bond-breaking step that turns adsorbed Al(CH3)F2 into adsorbed Al(CH3)F plus fluorine adatom on Al/Ir-terminated IrAl(110) / optB88-vdW//rev-vdW-DF2 (remark: the same calculation in rev-vdW-DF2 missed its lab check) / activation barrier from the adsorbed reactant: 0.71 eV / energy of the transition state relative to the gas-phase reactant: -1.42 eV